We ran HSE06 on FrEuW2O8 (C2/c, no. 15) and found that its computed bandgap energy is 2.68 eV.
When CuCrVS4 (Imma) is calculated with HSE06, the computed bandgap energy is 0.00 eV.